First-principles data

r2SCAN gives MoNbPt4 in Pmmm, No. 47 a DOS near EF (about ±0.2 eV) of 0.561 states/eV per atom.
SCAN+rVV10 predicts that yttrium on the silver site (Y_Ag) in φ-AgIn2 in I4/mcm, No. 140 (12.5% Y-doped) has a DOS near EF (about ±0.4 eV) of 0.387 states/eV per atom.
PBEsol predicts that TiRuO3 in P21/m has a bulk elastic modulus of 123 GPa.
vdW-DF-cx gives Zn3P2O8 in P-1 a direction-averaged hole mass mh (harmonic mean) of 1.814 mₑ.
SevenNet-l3i5 (machine-learned potential) gives indium on the cadmium site (In_Cd) in AsCdSbSn in R3m, No. 160 (1 of 7 replaced) a substitution energy E_sub of -0.07 eV.
MS-PBEl gives NbMoS4 in Pmmn a calculated energy band gap of 0.00 eV.
PBEsol gives CoFe14Ni in I4/mmm, No. 139 a ΔEf of 0.01 eV per atom.
LDA gives the (0 1 0) surface of AuPSr in Cmc21, No. 36 (d_slab = 11.5 Å) (remark: doubtful: it includes the strain energy of another functional's geometry) a specific surface energy of 0.96 J/m².
r2SCAN gives MgP2Sr2 in Cmc21, No. 36 a ΔEf of -1.23 eV per atom.
LDA predicts that a sheet of Br2Ca3Cu2O4 in I4/mmm, No. 139 (N = 2 layers) (remark: doubtful) has a work function Φ of 6.08 eV.
optB88-vdW predicts that neutral antisite germanium on the silicon sublattice (Ge_Si) in Ge7Si2Sn3 in C2, No. 5 (36-atom cell, chemical potentials of the pure elements) (remark: doubtful: it includes the strain energy of another functional's geometry) has a defect formation enthalpy ΔHf of -0.05 eV.
r²SCAN+SOC gives the (1 0 0) surface of CaSr5Zn6 in Cmmm, No. 65 (d_slab = 8.0 Å) a specific surface energy of 0.63 J/m².